DFT results

Na3GaF6 [Fm-3m] by WC → electron band mass 0.56 m_0
ZnSnO2 [P4/nmm] by DFT-LDA → electron band mass 0.31 m_0
rhombohedral PbHgSe2 [R3m] by DFT-LDA (remark: doubtful) → electron band mass 0.29 m_0
rhombohedral MgScGaO4 [R3m], (0001)-plane biaxial strain: +1.6% by DFT (PBEsol) → electron band mass 0.41 m_0
trigonal cesium bismuth double molybdate [P-3m1], with the lattice vectors of CsInMo2O8 by SCAN → electron band mass 1.27 m_0
trigonal germanium carbide [P3m1], (0001)-plane biaxial strain: -1.5% by GFN1-xTB (tight binding) → electron band mass 0.37 m_0
monoclinic Zn2GaAl3O8 [Cm], +3% axial strain along [010] at fixed cross-section by DFT-LDA → electron band mass 0.29 m_0
trigonal Rb2PtC2 [P-3m1] by r2SCAN meta-GGA → electron band mass 0.29 m_0
NaCu2Br3 [Cmcm] by AM05 → electron band mass 0.39 m_0
trigonal K3Cl2Br [P-3m1], (0001)-plane biaxial strain: +2% by DFT (PBE) → electron band mass 0.38 m_0
tetragonal Rb2HgF4 [I4/mmm], under 1 GPa by DFT (PBEsol) → electron band mass 0.61 m_0
rhombohedral Sb2FeGaO6 [R3] by DFT (PBE) → electron band mass 5.10 m_0